LAK on r²SCAN geometries predicts that an O atom (neighbours Ga at 1.87 Å (which has 5 O), Zn at 2.03 Å (4 O), In at 2.13 Å (5 O); 3.3 Å from the defect) at an O vacancy (charge +1; the missing O was bonded to 3 In and 1 Zn; nearest metals In at 2.1 Å, In at 2.3 Å, In at 2.4 Å, Zn at 2.4 Å and Zn at 3.0 Å) in InGaZnO4 with an amorphous structure (remark: a learned potential made the glass; it may ionize in a larger cell; this form is never the stable one in HSE06) has a s-projected atomic spin population (PAW sphere) of 0.005 electrons and a p contribution to the atom's net spin in its projector augmented-wave (PAW) sphere of 0.059 electrons.